Calculated properties

Within DFT (PBEsol), MnP-type VS (-0.5% biaxial strain parallel to (001)) is found to have a density of states within about 0.2 eV of the Fermi level of 0.897 states/eV per atom, an energy relative to the unstrained cell of 0.590 meV/atom and a mean in-plane stress, positive in tension of -1.441 GPa. intermetallic Y$_{3}$NiAl$_{5}$ [#189] was studied in HSE06 hybrid DFT, where its density of states within about 0.2 eV of the Fermi level equals 0.254 states/eV per atom, its shear modulus (Hill average) equals 66.67 GPa, its Young's modulus (Hill average) equals 159.0 GPa, its elastic constant C11 equals 160.6 GPa, its elastic constant C12 equals 44.34 GPa and its elastic constant C13 equals 54.93 GPa. Within HISS, HgGa4As4S [R3m] is found to have a calculated smallest direct gap of 1.571 eV and a hole mass (harmonic mean over directions) of 0.171 m_e. Within DFT (PBEsol), LaCu2InO4 [P-3m1] is found to have a lowest optical phonon at the zone centre (negative if imaginary) of 29.53 cm⁻¹. Within OFR2, intermetallic TaNi$_{2}$Cu [#123] is found to have a volume of 12.5 Å³/atom. Within SCAN, intermetallic MgHfIrAl [#216] is found to have an energy of formation of -0.79 eV/atom. Within DFT (PBEsol), the strontium indium gallium silicide Sr$_{4}$InGa$_{5}$Si$_{2}$ [#44] is found to have a bulk modulus of 48 GPa. NaCl-type HgO was studied in rMS-RPBEl, where its density of states within about 0.4 eV of the Fermi level equals 0.389 states/eV per atom. Fe2PtPd [P4/mmm] (+0.8% biaxial strain in the (001) plane) was studied in HISS (remark: doubtful: it relaxed to a cell whose proportions differ from the given one's by over 8%), where its calculated band gap equals 0.00 eV. Within r2SCAN+D3(BJ), Al5GaTe6 [Cm] is found to have a density of 4.284 g/cm³, a mean distance to the nearest neighbour of 2.589 Å, a lattice constant a of 17.92 Å, a lattice constant b of 4.092 Å, a lattice constant c of 10.67 Å and a β of the conventional cell of 106.1 °. Within HSE03, intermetallic Ru$_{2}$PtNi [#65] (+1.6% biaxial strain parallel to (100)) is found to have a density of states within about 0.2 eV of the Fermi level of 1.032 states/eV per atom, a mean Fermi velocity of 4.828 10⁵ m/s, an energy relative to the unstrained cell of 10.02 meV/atom and a mean in-plane stress, positive in tension of 6.937 GPa. Within r2SCAN+rVV10, the strontium lead telluride SrPb$_{5}$Te$_{6}$ [#12] (+4.5% biaxial strain parallel to (010)) is found to have a volume of 36.8 Å³/atom.